DFT results

Formula & Theory & Remark & Log10 of the forward rate constant in s⁻¹ (200 °C) & Log10 of the forward rate constant in s⁻¹ (300 °C) & Log10 of the forward rate constant in s⁻¹ (400 °C) & Log10 of the backward rate constant in s⁻¹ (300 °C, per site at unit coverages) \\
\hline
dissociation of SiClF* into SiF* and Cl* on the Si-terminated HfSi(210) surface (lattice parameters b < c < a) & harmonic transition-state theory on RPBE//rev-vdW-DF2 & - & 10.8 & 11.2 & 11.4 & 10.8 \\
the reaction CH3CH(CH3)NC(CH)NCH(CH3)CH3* → CH3CH(CH3)NC(C)NCH(CH3)CH3* + H* on Co/Si-terminated CoSi2(110) & harmonic transition-state theory on rev-vdW-DF2 & this method missed its lab check on barriers & 9.9 & 10.5 & 10.9 & 9.8 \\